DFT results

HSE06 hybrid DFT run on La₂Pt₃Zn₄In intermetallic (P4̄m2), Zn_{Pt}[0] (8-fold site), 30-atom supercell, elemental reference states (remark: doubtful: it includes the strain energy of another functional's geometry) finished: ΔE_f = 1.08 eV
DFT (PBEsol) run on Ru₅Pt₇ intermetallic (Cm), V_{Pt}[0] (site 1 of 7), 36-site supercell, μ_Pt at the Pt-rich limit finished: ΔE_f = 1.71 eV
DFT (PBEsol) run on scandium aluminum germanide ScAlGe (P4/nmm) finished: electronic density of states near the Fermi level (within about 0.4 eV) = 0.497 states/eV per atom
PET-OMAD-S (machine-learned potential) run on NbW₄Mo₂ intermetallic (Fmm2) finished: K_0 = 261 GPa
r2SCAN meta-GGA run on scandium copper germanide ScCuGe (P6̄2m), (101̄0) facet, 16.7 Å thin film finished: electronic density of states near the Fermi level (within about 0.2 eV) = 0.237 states/eV per atom
PET-MAD-S 1.6 (machine-learned potential) run on ZrPt₃S₂Se₆ (P3m1), S_{Se}[0] (site 1 of 6), 36-atom supercell, elemental reference states (remark: doubtful: it includes the strain energy of another functional's geometry) finished: ΔE_f = -0.05 eV
r2SCAN meta-GGA run on LaAg4Al2 (I4/mmm) finished: enthalpy of formation = -0.27 eV per atom
r²SCAN+D4 run on strontium gold phosphide Sr₈AuP₅ (I4̄), As_{P} (site 2 of 2), site fraction 1/10 finished: calculated largest energy gap near the Fermi level = 1.272 eV, calculated energy of the lowest unoccupied state relative to the highest occupied state = 1.272 eV
SevenNet-l3i5 (machine-learned potential) run on Fe₈Pt₄NiPd intermetallic (Amm2) finished: average volume per atom = 12.1 Å^3/atom
HISS run on Rh₄CuAl₅ intermetallic (P4/mmm), (110) facet, 8.4 Å thin film finished: vacuum work function = 4.73 eV
DFT (PBEsol) run on Mg₃Ga₂Al intermetallic (Ibam) finished: K_0 = 52 GPa
PET-OMat-S (machine-learned potential) run on ordered CaGa₀.₅Al₀.₅ (Cmcm), Hᵢ[0], 32-atom supercell, elemental reference states finished: ΔE_f = -0.34 eV